formula & space group & theory & remark & ΔH_mix relative to SrS (Fm-3m) and SrTe (Fm-3m) [meV atom⁻¹] \\
\hline
Sr4TeS3 & Pm-3m & rSCAN & doubtful: it includes the strain energy of another functional's geometry & 88.66 \\
Sr2TeS & P4/mmm & HSE & doubtful: it includes the strain energy of another functional's geometry & 104.0 \\